2H-CuGaO2 in P6_3/mmc, No. 194, -0.8% isotropic strain within the (0001) plane; AM05; energy relative to the unstrained cell 1.126 meV/atom; mean in-plane stress, positive in tension -2.034 GPa
FeCoNi in P2/m, No. 10, ε = +1.6% along [001], all other strain components zero; MACE-MPA-0 (machine-learned potential); energy relative to the unstrained cell 2.935 meV/atom; uniaxial stress, positive in tension 5.099 GPa
Ir2Pd in I4/mmm, No. 139, -1% axial strain in the [001] direction; PET-OMAD-S (machine-learned potential); energy relative to the unstrained cell 1.349 meV/atom; uniaxial stress, positive in tension -3.050 GPa
CaCdZn10 in P6/mmm, No. 191, +2.4% axial strain in the [11-20] direction; MACE-MPA-0 (machine-learned potential); energy relative to the unstrained cell 1.276 meV/atom; uniaxial stress, positive in tension 0.951 GPa
ScRuGe in P-62m, No. 189, -1.2% isotropic strain within the (0001) plane; DFT-LDA (remark: doubtful); energy relative to the unstrained cell 3.351 meV/atom
ZB InP, -3% isotropic strain within the (001) plane; PBE+D3(BJ); energy relative to the unstrained cell 13.10 meV/atom; mean in-plane stress, positive in tension -2.801 GPa
InAlN2 in P3m1, No. 156, -1.5% axial strain in the [0001] direction; MACE-MPA-0 (machine-learned potential); energy relative to the unstrained cell 2.302 meV/atom; uniaxial stress, positive in tension -3.649 GPa
Bi4Sb2Te9 in C2/m, No. 12, (001) in-plane biaxial strain of +4.5%, no out-of-plane cell relaxation; PBE+D3(BJ); energy relative to the unstrained cell 35.22 meV/atom; mean in-plane stress, positive in tension 3.442 GPa
BiSb3SeTe5 in Cm, No. 8, +0.8% isotropic strain within the (010) plane; PBE+D3(BJ); energy relative to the unstrained cell 0.925 meV/atom; mean in-plane stress, positive in tension 0.587 GPa
SnSi2 in C2/m, No. 12, +1% axial strain in the [001] direction; GFN1-xTB (tight binding); energy relative to the unstrained cell 0.582 meV/atom; uniaxial stress, positive in tension 0.599 GPa
alpha-quartz SiO2 in P3221, +3.6% biaxial strain in the (0001) plane, other dimensions held; non-SCC DFTB (tight binding); energy relative to the unstrained cell 7.130 meV/atom; mean in-plane stress, positive in tension 2.729 GPa
Mg7Ti in P-6m2, +0.75% biaxial strain in the (0001) plane; EAM (force field); energy relative to the unstrained cell 0.727 meV/atom; mean in-plane stress, positive in tension 0.697 GPa
ZnBi2O6 in Pmn21, +2.4% uniaxial strain along [010]; DFT (PBE); energy relative to the unstrained cell 1.535 meV/atom; uniaxial stress, positive in tension 1.568 GPa
In4TeSe2S in P3m1, No. 156, -1.2% axial strain in the [1-100] direction; PBE+D3(BJ); energy relative to the unstrained cell 0.715 meV/atom; uniaxial stress, positive in tension -0.631 GPa
GaVC2 in P3m1, No. 156, ε = -2.25% along [0001], all other strain components zero; MACE-MPA-0+D3(BJ) (machine-learned potential); energy relative to the unstrained cell 4.558 meV/atom; uniaxial stress, positive in tension -5.595 GPa
BaSnHf2O6 in Amm2, No. 38, ε = +1.5% along [100], all other strain components zero; DFT (PBE) (remark: doubtful); energy relative to the unstrained cell 2.660 meV/atom